Computed values

HSE gives interstitial H near the interface of Si3N4 on the polar faces of Al0.25Ga0.75N (0.1 Å into the amorphous Si3N4 from interface 2, the N face, (000-1), of Al0.25Ga0.75N against Si3N4, bonded to 1 N at charge +1, bonded to 1 Si at charge -1) (remark: one site in one model; one charge is only metastable; the H stays a proton, with its electrons on the stack's own atoms; this method missed its lab check) a transition level above valence band of Al0.25Ga0.75N (+1/0) of 5.13 eV, a transition level below conduction band of Al0.25Ga0.75N (+1/0) of -1.40 eV, a transition level above valence band of amorphous Si3N4 (+1/0) of 4.63 eV and a transition level below conduction band of amorphous Si3N4 (+1/0) of -0.18 eV.